ScAu₄Sn (P6/mmm), in the unit cell of YAu₄Sn / LDA / electronic density of states near the Fermi level (within about 0.2 eV) 0.480 states/eV per atom
Mg₂ZnC₃N₆ (C2/m), at p = 16 GPa / PBEsol / min. optical phonon freq. at Γ (imag. as negative) 153.6 cm⁻¹